Calculated properties

When the (110) surface of NaPb [P4/mmm] (9.5 Å film) is calculated with DFT-PBEsol, the DOS near EF (about ±0.2 eV) is 0.614 states/eV per atom.
When a neutral Se-on-Te antisite (site 3 of 7) in W4SeTe7 [Cm] (24-atom cell, from the pure elements) is calculated with rVV10, the E_form is -0.57 eV.